r2SCAN+rVV10 predicts that a substrate-free Hf0.5Zr0.5O2 film with a thickness of 2 cation layers, cut parallel to the (111) plane of the polar Pca21 crystal (polar axis c, Hf and Zr in alternate planes, bare) (remark: this method missed its lab check) has a relaxation of the metal-layer spacing d_1,2 compared with the bulk crystal (first layer on the positive side of the polarization) of -0.5 %.
r2SCAN+rVV10 gives a free-standing (001) film of 8 cation layers cut from polar orthorhombic (Pca21) ZrO2 (polar axis c, with 1 × (OH⁻ added on the positive face and H⁺ added on the negative face) per 27 Å² cell) (remark: not checked against measurements) a relaxation of the metal-layer spacing d_1,2 compared with the bulk crystal (first layer on the positive side of the polarization) of -3.8 %, a relaxation of the metal-layer spacing d_2,3 compared with the bulk crystal (first layer on the positive side of the polarization) of -0.5 %, a relaxation of the metal-layer spacing d_3,4 compared with the bulk crystal (first layer on the positive side of the polarization) of -0.4 %, a relaxation of the metal-layer spacing d_4,5 compared with the bulk crystal (first layer on the positive side of the polarization) of -0.1 %, a relaxation of the metal-layer spacing d_5,6 compared with the bulk crystal (first layer on the positive side of the polarization) of -0.1 % and a relaxation of the metal-layer spacing d_6,7 compared with the bulk crystal (first layer on the positive side of the polarization) of 0.6 %.
r2SCAN+rVV10 predicts that a free-standing (110) film of 8 cation layers cut from polar orthorhombic (Pca21) HfO2 (polar axis c, with 1 HCl taken up on each face per 36 Å² cell) (remark: not checked against measurements) has a percentage change from bulk in the separation of cation layers 1 and 2 (labelled from the surface inwards, mean of upper and lower faces) of -8.0 %, a percentage change from bulk in the separation of cation layers 2 and 3 (labelled from the surface inwards, mean of upper and lower faces) of 3.4 %, a percentage change from bulk in the separation of cation layers 3 and 4 (labelled from the surface inwards, mean of upper and lower faces) of -2.0 % and a percentage change from bulk in the separation of cation layers 4 and 5 (labelled from the surface inwards, mean of upper and lower faces) of 1.1 %.